1. Co2VSn (Fm-3m): r2SCAN net magnetic moment μ 0.75 μB per atom; vs measured: saturation moment per atom 0.302 μB (L2_1 Heusler)
2. KNi₂MnO₆ (potassium nickel manganese oxide) (R3̄): r2SCAN+U net magnetic moment μ 0.00 μB per atom